Zr6N7 [R-3]; r²SCAN, from the optical spectrum; ωp,intra 4.55 eV
orthorhombic HgNpO4 [Immm]; r²SCAN+U; volumetric mass density 7.57 g/cm³
Al2SiO5 [Cmcm]; DFT (r2SCAN); volumetric mass density 3.66 g/cm³; energy above the convex hull of competing phases 111 meV atom⁻¹; atomization energy per atom 6.35 eV per atom; vs experiment: Al2SiO5 (andalusite, Pnnm): density = 3.16 g/cm³ (single crystal)
cubic CaPd6CdC [F-43m]; DFT (r2SCAN); formation energy per atom -0.4 eV per atom
(10-11) trigonal Cu2Mg5Cd3I18 surface [P321]; r²SCAN+rVV10 (remark: perhaps lowered by a distortion); E_surf 0.2 J/m²
trigonal KLi2Ba4Ru2H15 [P-3m1]; DFT (r2SCAN); magnetic moment 0.0 μB per atom
In8As7P [F-43m]; r²SCAN+rVV10; volumetric mass density 5.51 g/cm³; energy above the convex hull of competing phases 2 meV atom⁻¹; atomization energy per atom 3.24 eV per atom
hexagonal Pa3Tc2RhSn3 [P-6]; DFT (r2SCAN); magnetic moment 0.0 μB per atom
alpha-NaAlO2 [R-3m]; hybrid DFT (HSE06); calculated minimum vertical gap between the valence and conduction bands 6.90 eV
Ta13Nb2 [P42/mnm], (301) surface; DFT (r2SCAN); work function 3.9 eV
Rb2SiO3 [P63/m]; DFT (r2SCAN); magnetic moment 0.0 μB per atom
monoclinic SiAs [C2/m], spin polarization neglected; r²SCAN+rVV10; formation energy per atom -0.1 eV per atom
monoclinic Bi4TaV3O16 [C2]; r²SCAN+U; shear modulus 38 GPa; Young's modulus 102 GPa
monoclinic Cu2CdGeTe3S [Cm]; Boltzmann equation in r²SCAN+rVV10; off-diagonal fraction κOD/κL at room temperature (BTE, r2SCAN) 1.74 %; κL,max/κL,min at room temperature (r2SCAN, BTE) 1.27; lattice thermal conductivity along the least conductive direction at room temperature (BTE, r2SCAN) 3.40 W/m-K; ⟨Γ/ω⟩ (phonon BTE, r2SCAN, 300 K) 2.01 %; mean phonon thermal conductivity κph at room temperature calculated using r2SCAN with van der Waals corrections 3.9 W/m-K
hexagonal ZrAl3C3 [P63/mmc]; r²SCAN, from the optical spectrum; ωp,intra 4.24 eV
InAl11O17 [P63/mmc]; DFT (r2SCAN); phonon MFP at 50% of cumulative κL at room temperature from the Boltzmann transport equation with r2SCAN 16.3 nm; four-phonon contribution to the total scattering rate of heat-carrying phonons at room temperature (BTE, r2SCAN) 12.0 %
cubic Ti2WTl [Fm-3m]; DFT (r2SCAN); formation energy per atom 0.1 eV per atom
monoclinic MgTe9 [C2], temperature: 300; r²SCAN+rVV10; lattice thermal conductivity along the c axis at room temperature (BTE, r2SCAN) 0.70 W/m-K
(01-11) trigonal VMo2 surface [P-3m1]; DFT (r2SCAN); work function 4.6 eV
trigonal Mg2Hf2Te4IBr3 [P-3m1]; Meep, on r²SCAN+rVV10; extinction ratio of the wire-grid polariser at a wavelength of 193 nm 47.9 dB; wire-grid polarizer transmittance at 193 nm 27 %
monoclinic PbSe3 [P21/m]; r²SCAN+rVV10; formation energy per atom -0.2 eV per atom
(0001) trigonal Co5Te8 surface [P-3m1]; DFT (r2SCAN); E_surf 0.4 J/m²
tetragonal Mg2ZnAs2 [I41/acd]; DFT (r2SCAN); formation energy per atom -0.6 eV per atom
tetragonal AgIn5Se8 [P-42m]; PBEsol, with HSE06's band energies; relative contribution of acoustic modes to the resistivity of holes, to the nearest 5% 10 %; τm (holes) 3 fs; μh along c (tetragonal, trigonal or hexagonal) 1 cm²/(V s); hole mobility along the highest-mobility axis (full matrix elements) 6 cm²/(V s); magnitude of the Seebeck coefficient at a hole concentration of 10¹⁸ cm⁻³ in that model 670 μV K⁻¹; hole DOS effective mass from the HSE06 band structure 5.41 m_0